| Compound | Symmetry | Method | Mean distance from the Cl site to its 2 nearest neighbours [Å] |
|---|---|---|---|
| monoclinic AgAu2TeSe3Cl | Cm | r2SCAN | 2.641 |